First-principles data

a 6-atom Cu cluster on bare Ge(100), with buckled dimers (p(2×2)) (lowest form found, unreacted with the surface) was studied in rev-vdW-DF2 (remark: the same calculation in r2SCAN+rVV10 missed its lab check; an atom lies within the surface; may include a change of the surface itself; includes the cost of raising sunken adatoms to the surface), where its adatom detachment energy (one atom, final state an isolated adatom) equals 0.54 eV.
Within DFT-PBEsol, the band of the O-H stretch of OH bonded to Hf and Si (one mode per cell) at the reacting site after the step Hf-O-H* + SiCl4 → Hf-O-SiCl3* + HCl (earlier: HfCl4 binds at O-H and loses Cl as HCl, then H2O replaces the grafted group's Cl with OH, releasing HCl (three times)) on α-cristobalite SiO2(101) with 4.9 single silanols per nm² (1.6 nm² cell) (remark: not checked against measurements; a dipole slope is far from the other methods'; the product may have lower forms; rough, from few k-points) is found to have an in-plane infrared intensity Ix + Iy per cell of 160 km/mol.
Within DFT-r2SCAN, C at an interstitial site (C_i) in aluminum nitride (AlN) (N↑ − N↓ equivalent to 1 μB at q = -1 and 0 μB at q = -2, higher-lying local minimum at q = -1) (remark: such values missed their lab check) is found to have a Franck–Condon energy EFC in final charge state -1, from the ground-state geometry of initial charge state -2 of 0.91 eV, a S (q = -1, from the q = -2 geometry) of 13, an effective harmonic phonon energy of the q = -1 potential energy curve in the -1/-2 configuration coordinate diagram of 64 meV, a Franck–Condon energy EFC in final charge state -2, from the ground-state geometry of initial charge state -1 of 0.93 eV, a S (q = -2, from the q = -1 geometry) of 13 and an effective harmonic phonon energy of the q = -2 potential energy curve in the -1/-2 configuration coordinate diagram of 64 meV.
The reaction GaCl3(CO)* + 3 H* (on O) → Ga vacancy holding 3 H + GaCl3(CO)(g) at a top Ga atom (originally bonded to 3 O) on bare β-Ga2O3(010) (1.37 nm² cell) was studied in r2SCAN+rVV10 (remark: not checked against measurements; a state may be metastable; the surface is metastable, as it has a lower form), where its ΔE_des of the etch product equals 2.60 eV.